Compound	Symmetry	Case	Theory	Phonon-limited in-plane resistivity ρ_ab at 300 K [micro-ohm cm]	Phonon contribution to the c-axis resistivity at 300 K [micro-ohm cm]	EPC constant λ	Electron mean free path λ (300 K) [nm]
cubic AlY3N	Pm-3m	+1.6% (111) biaxial strain	DFT-r2SCAN	27.36	26.87	0.228	8.712
tetragonal TiYPO	P4/nmm	at the lattice parameters of YRuPO	DFT-PBEsol	25.54	731.6	0.454	5.711
tetragonal ScY2Mg3	P4/mmm	-	DFT-r2SCAN	33.93	36.53	0.368	4.092
hexagonal TiNbB4	P6/mmm	-	DFT-r2SCAN	5.780	6.163	0.313	15.96
hexagonal ZrTa2N3	P63/mmc	at the lattice parameters of Ta2NbN3	DFT-PBEsol	12.82	42.74	0.419	8.391
trigonal Ga3AgSc2	P3m1	-	DFT-r2SCAN	22.36	67.01	0.152	13.39
WAl	I41/amd	-	DFT-PBEsol	23.84	24.14	0.171	14.32
Cu3Ge	I4/mmm	-	DFT-r2SCAN	6.685	9.204	0.319	13.24